the BOC(CH₃)(CHC(CH₃)(O)) adsorbate on Cu(111) was studied in rev-vdW-DF2, where its shortest bond from adsorbate B to surface Cu equals 2.03 Å, its shortest bond from adsorbate O to surface Cu equals 2.17 Å, its B-O bond length within the adsorbate equals 1.35 Å, its longest O-C bond length within the adsorbate equals 1.37 Å and its longest C-C bond length within the adsorbate equals 1.50 Å.